amorphous 1:2:1 indium-gallium-zinc oxide, O atom (neighbours Ga at 1.82 Å (which has 4 O), Ga at 1.87 Å (4 O), In at 2.24 Å (6 O); 2.72 Å from the defect) at an O vacancy holding one H (charge +1; as H on metal; the missing O was bonded to 2 Ga and 1 Zn; nearest metals Ga at 1.6 Å, Zn at 2.6 Å, Ga at 2.7 Å, Ga at 2.9 Å and Ga at 3.1 Å) by HSE06 on r2SCAN geometries (remark: such values missed their lab check; a learned potential made the glass) => C_Q(¹⁷O) 5.56 MHz, η_Q 0.48
amorphous Ga-Zn oxide (Ga:Zn = 5:1), O atom (bonded to 3 Ga; 1.75 Å from the defect) at an O vacancy with one H 3.9 Å away (charge +1; as H on metal; the missing O was bonded to 3 Ga; the metals nearest to the vacant site are Ga at 1.8 Å, Ga at 2.1 Å, Ga at 2.4 Å, Ga at 2.9 Å and Ga at 3.2 Å) by LAK on r2SCAN geometries (remark: such values missed their lab check; a learned potential made the glass) => C_Q(¹⁷O) 4.93 MHz
amorphous 3:2:1 indium-gallium-zinc oxide, O atom (bonded to 2 In, 1 Ga and 1 Zn; 3.76 Å from the defect) at interstitial H (charge -1; as a hydroxyl; nearest metals Ga at 2.4 Å, In at 2.7 Å, Ga at 2.8 Å, Ga at 3.0 Å and Ga at 3.0 Å) by HSE06 on r2SCAN geometries (remark: such values missed their lab check; a learned potential made the glass; metals trap two of the electrons, and in HSE06 such forms are almost never as stable as charge +1) => C_Q(¹⁷O) 2.84 MHz
non-crystalline In-Ga oxide of metal composition In:Ga = 1:2, O atom (bonded to 2 In and 2 Ga; 3.16 Å from the defect) at interstitial H (charge -1; as a hydroxyl; nearest metals Ga at 2.4 Å, Ga at 2.5 Å, Ga at 2.5 Å, In at 2.9 Å and Ga at 3.2 Å) by LAK on r2SCAN geometries (remark: such values missed their lab check; a learned potential made the glass; metals trap two of the electrons, and in HSE06 such forms are almost never as stable as charge +1) => C_Q(¹⁷O) 2.25 MHz
amorphous 1:1:4 indium-gallium-zinc oxide, O atom (bonded to 4 Zn at 1.96 to 2.13 Å), defect-free, quenched sample 5 by r2SCAN (remark: such values missed their lab check; a learned potential made the glass) => C_Q(¹⁷O) 3.37 MHz, η_Q 0.53
non-crystalline In-Zn oxide of metal composition In:Zn = 1:2, O atom (bonded to 1 In and 2 Zn; 2.64 Å from the defect) at an O vacancy with two H 4.3 Å away (charge 0; as two H on metals; the missing O was bonded to 4 In; the metals nearest to the vacant site are In at 2.2 Å, In at 2.7 Å, In at 2.7 Å, In at 2.9 Å and Zn at 3.0 Å) by HSE06 on r2SCAN geometries (remark: such values missed their lab check; a learned potential made the glass; includes a lasting rearrangement of the glass) => C_Q(¹⁷O) 4.30 MHz
amorphous In-Ga oxide (In:Ga = 1:5), O atom (bonded to 3 Ga; 3.10 Å from the defect) at an O vacancy holding one H (charge +1; as H on metal; the missing O was bonded to 1 In and 2 Ga; nearest metals Ga at 1.7 Å, Ga at 1.8 Å, In at 2.6 Å, Ga at 3.3 Å and In at 3.7 Å) by HSE06 on r2SCAN geometries (remark: such values missed their lab check; a learned potential made the glass) => C_Q(¹⁷O) 5.59 MHz
non-crystalline In-Zn oxide of metal composition In:Zn = 2:1, O atom (bonded to 3 In and 1 Zn at 1.91 to 2.33 Å), defect-free, quenched sample 6 by r2SCAN (remark: such values missed their lab check; a learned potential made the glass) => C_Q(¹⁷O) 2.90 MHz, η_Q 0.70
amorphous 1:4:1 indium-gallium-zinc oxide, O atom (bonded to 2 In, 1 Ga and 1 Zn; 3.31 Å from the defect) at an O vacancy (charge +2; the missing O was bonded to 2 Ga and 1 Zn; nearest metals Ga at 1.9 Å, Zn at 2.1 Å, Ga at 2.6 Å, Ga at 3.4 Å and Ga at 3.4 Å) by HSE06 on r2SCAN geometries (remark: such values missed their lab check; a learned potential made the glass; includes a lasting rearrangement of the glass) => C_Q(¹⁷O) 4.91 MHz
amorphous 3:1:1 indium-gallium-zinc oxide, O atom (bonded to 3 In; 3.35 Å from the defect) at interstitial H (charge -1; as H on metal; nearest metals In at 1.9 Å, In at 2.0 Å, Zn at 2.7 Å, Ga at 2.9 Å and In at 3.4 Å) by r2SCAN (remark: such values missed their lab check; a learned potential made the glass; usually not the lowest form at this charge) => C_Q(¹⁷O) 3.99 MHz, η_Q 0.55
non-crystalline In-Ga oxide of metal composition In:Ga = 1:1, O atom (bonded to 3 In and 1 Ga; 3.66 Å from the defect) at an O vacancy holding one H (charge -1; as H on metal; the missing O was bonded to 3 In and 1 Ga; nearest metals In at 1.6 Å, Ga at 1.7 Å, In at 2.4 Å, In at 2.4 Å and Ga at 3.6 Å) by LAK on r2SCAN geometries (remark: such values missed their lab check; a learned potential made the glass; metals trap two of the electrons, and in HSE06 such forms are almost never as stable as charge +1) => C_Q(¹⁷O) 2.22 MHz
non-crystalline Ga-Zn oxide of metal composition Ga:Zn = 1:2, O atom (neighbours Ga at 1.84 Å (which has 4 O), Zn at 1.92 Å (4 O), Zn at 2.15 Å (4 O), Zn at 2.32 Å (4 O); 2.53 Å from the defect) at an O vacancy holding one H (charge +1; as H on metal; the missing O was bonded to 4 Zn; nearest metals Zn at 1.7 Å, Zn at 2.0 Å, Zn at 2.2 Å, Zn at 2.7 Å and Zn at 3.2 Å) by HSE06 on r2SCAN geometries (remark: such values missed their lab check; a learned potential made the glass; the sign means little, as η is near 1) => C_Q(¹⁷O) -2.86 MHz, η_Q 0.98
glassy Ga2O3, O atom (bonded to 4 Ga; 3.41 Å from the defect) at interstitial H (charge -1; as a hydroxyl; nearest metals Ga at 2.4 Å, Ga at 2.6 Å, Ga at 2.8 Å, Ga at 2.8 Å and Ga at 2.9 Å) by LAK on r2SCAN geometries (remark: such values missed their lab check; a learned potential made the glass; metals trap two of the electrons) => C_Q(¹⁷O) 2.17 MHz
non-crystalline Ga-Zn oxide of metal composition Ga:Zn = 2:1, O atom (bonded to 2 Ga and 1 Zn; 3.73 Å from the defect) at an O vacancy (charge 0; the missing O was bonded to 3 Ga; nearest metals Ga at 1.6 Å, Ga at 1.7 Å, Zn at 3.4 Å, Zn at 3.4 Å and Ga at 3.5 Å) by LAK on r2SCAN geometries (remark: such values missed their lab check; a learned potential made the glass; includes a lasting rearrangement of the glass) => C_Q(¹⁷O) 4.33 MHz
non-crystalline In-Zn oxide of metal composition In:Zn = 5:1, O atom (bonded to 4 In; 3.06 Å from the defect) at an O vacancy holding one H (charge -1; as H on metal; the missing O was bonded to 4 In; nearest metals In at 1.9 Å, In at 2.0 Å, In at 2.3 Å, In at 2.9 Å and Zn at 3.7 Å) by HSE06 on r2SCAN geometries (remark: such values missed their lab check; a learned potential made the glass; it may ionize in a larger cell; metals trap two of the electrons, and in HSE06 such forms are almost never as stable as charge +1) => C_Q(¹⁷O) 2.54 MHz
non-crystalline Ga-Zn oxide of metal composition Ga:Zn = 1:1, O atom (bonded to 2 Ga and 1 Zn; 3.71 Å from the defect) at interstitial H (charge -1; as a hydroxyl; nearest metals Zn at 2.2 Å, Zn at 2.3 Å, Ga at 2.4 Å, Ga at 2.5 Å and Zn at 2.6 Å) by r2SCAN (remark: such values missed their lab check; a learned potential made the glass; metals trap two of the electrons; includes a lasting rearrangement of the glass) => C_Q(¹⁷O) 6.19 MHz, η_Q 0.40
amorphous Ga-Zn oxide (Ga:Zn = 1:5), O atom (bonded to 1 Ga and 3 Zn at 1.88 to 2.12 Å), defect-free, quenched sample 5 by HSE06 on r2SCAN geometries (remark: such values missed their lab check; a learned potential made the glass) => C_Q(¹⁷O) 1.86 MHz
non-crystalline In-Zn oxide of metal composition In:Zn = 1:1, O atom (bonded to 2 In and 2 Zn at 1.97 to 2.27 Å), defect-free, quenched sample 5 by r2SCAN (remark: such values missed their lab check; a learned potential made the glass) => C_Q(¹⁷O) 2.28 MHz, η_Q 0.82
amorphous In-Ga-Zn oxide (In:Ga:Zn = 2:1:3), O atom (bonded to 2 In and 1 Zn; 3.58 Å from the defect) at an O vacancy (charge 0; the missing O was bonded to 2 In, 1 Ga and 1 Zn; nearest metals In at 1.7 Å, Zn at 1.9 Å, Ga at 2.1 Å, In at 2.7 Å and Zn at 3.7 Å) by r2SCAN (remark: such values missed their lab check; a learned potential made the glass) => C_Q(¹⁷O) 4.87 MHz, η_Q 0.61
non-crystalline In-Zn oxide of metal composition In:Zn = 1:5, O atom (bonded to 3 Zn; to 4 Zn without the defect; 1.71 Å from the defect) at an O vacancy holding two H (charge +2; as one H on metal and a hydroxyl; the missing O was bonded to 4 Zn; nearest metals Zn at 1.9 Å, Zn at 2.0 Å, Zn at 2.2 Å, Zn at 2.4 Å and Zn at 2.7 Å) by LAK on r2SCAN geometries (remark: such values missed their lab check; a learned potential made the glass) => C_Q(¹⁷O) 3.77 MHz
amorphous In-Ga-Zn oxide (In:Ga:Zn = 10:1:1), O atom (bonded to 3 In at 2.07 to 2.17 Å), defect-free, quenched sample 7 by r2SCAN (remark: such values missed their lab check; a learned potential made the glass) => C_Q(¹⁷O) 5.33 MHz, η_Q 0.40
amorphous In-Ga-Zn oxide (In:Ga:Zn = 4:1:1), O atom (bonded to 2 In and 1 Ga; to 3 In and 1 Ga without the defect; 2.62 Å from the defect) at two interstitial H from a split H2 (charge 0; as one H on metal and a hydroxyl; the metals nearest to either H are In at 1.8 Å, In at 2.6 Å, In at 2.6 Å, In at 2.6 Å and In at 2.7 Å) by LAK on r2SCAN geometries (remark: such values missed their lab check; a learned potential made the glass) => C_Q(¹⁷O) 3.45 MHz
amorphous In-Ga-Zn oxide (In:Ga:Zn = 1:1:2), O atom (bonded to 2 Ga and 1 Zn; 2.84 Å from the defect) at interstitial H (charge +1; as a hydroxyl; nearest metals Ga at 2.5 Å, Zn at 2.6 Å, Ga at 2.7 Å, In at 2.7 Å and In at 2.8 Å) by r2SCAN (remark: such values missed their lab check; a learned potential made the glass; includes a lasting rearrangement of the glass) => C_Q(¹⁷O) 5.09 MHz, η_Q 0.78
amorphous In-Ga-Zn oxide (In:Ga:Zn = 1:3:6), O atom (bonded to 2 Ga and 1 Zn; 3.71 Å from the defect) at an O vacancy (charge +2; the missing O was bonded to 1 Ga and 3 Zn; nearest metals Zn at 2.2 Å, Ga at 2.3 Å, Zn at 2.5 Å, Zn at 2.6 Å and Ga at 3.1 Å) by r2SCAN (remark: such values missed their lab check; a learned potential made the glass; includes a lasting rearrangement of the glass) => C_Q(¹⁷O) 5.58 MHz, η_Q 0.24